Simulation summary

Formula, Space group, Case, Method, Remark, Result
gaseous IrBr4, -, name: iridium tetrabromide, PBE0-D3(BJ)//ωB97X-D3(BJ), a ground state's spin is unsure, change in electronic energy from doublet to quartet 0.00 eV
V_O near the a-HfO₂/a-In₃GaZn₂O₈ interface, -, "2.0 Å into the amorphous In3GaZn2O8 from interface 2, total charge 0, reaction: the O vacancy + H2 → 2 H on its cations", RPBE, one path at one site in one model; not checked against measurements, ΔEFS vs. neutral site + H₂(g) 1.29 eV
gas-phase dissociative ionization e⁻ + GeMe(OH)2 → Ge(OH)2⁺ + CH3 + 2 e⁻, -, -, CCSD(T)//ωB97X-D3(BJ), not checked against measurements, 0 K thermochemical threshold energy 10.75 eV
wurtzite GaN, P63mc, "Ge on Ga's site next to interstitial H, charge 0, Cs symmetry, local vibrational mode: the highest of 3, mainly a stretch of Ge-H", HSE06 at r2SCAN's lattice, -, harmonic frequency 1702 cm⁻¹